{"compound": "anatase-type SnO2", "space_group": "I41/amd, no. 141", "method": "MS-B86bl", "E_f [eV per atom]": -1.49, "lab value": "SnO2 (tetragonal, P42/mnm): formation enthalpy -580.7 kJ/mol (298 K)"}
{"compound": "AgH4WNTe4", "space_group": "I-4, no. 82", "method": "SCAN", "calculated direct gap E_g,dir [eV]": 0.988}
{"compound": "ZnInAsSe", "space_group": "R3m, no. 160", "method": "SCAN", "remark": "doubtful: it includes the strain energy of another functional's geometry", "E_f [eV per atom]": -0.51}
{"compound": "CrPt3Te8", "space_group": "C2/m, no. 12", "method": "BEEF-vdW", "net magnetic moment μ [μB/atom]": 0.24}